Computed values

α-PbF2 (Pnma), (001) surface, 11.5 Å film; revTPSS; ionisation energy 6.27 eV